Simulation summary

| compound | space group | case | theory | remark | result |
|---|---|---|---|---|---|
| monoclinic HfO2 | P21/c | Y on Hf's site next to interstitial F | HSE06 | Y_Hf–F_i(0) can rearrange into a lower defect; the host may rearrange around Y_Hf–F_i(0); Y_Hf–F_i can rearrange into a lower defect; F_i(+1) can rearrange into a lower defect; F_i can rearrange into a lower defect | binding energy of the complex (energy cost of separating the pair) for Y(Hf) (q = -1) + F(i) (q = +1) → (Y(Hf)-F(i)) (q = 0) 0.84 eV |
| ordered Hf0.5Zr0.5O2 | Pc | V(Hf)-H(i) associate, an ordered alloy | PBE0 | the host may rearrange around v_Hf–H_i(+1); v_Hf(0) can rearrange into a lower defect; the host may rearrange around v_Hf(0); v_Hf can rearrange into a lower defect | binding energy of the complex (energy cost of separating the pair) for V(Hf) (q = 0) + H(i) (q = +1) → (V(Hf)-H(i)) (q = +1) 1.29 eV |
| monoclinic ZrO2 | P21/c | Al(Zr)-F(i) associate | PBE0 | Al_Zr–F_i can rearrange into a lower defect; F_i can rearrange into a lower defect | binding energy of the complex (energy cost of separating the pair) for Al(Zr) (q = -1) + F(i) (q = -1) → (Al(Zr)-F(i)) (q = -2) 0.14 eV |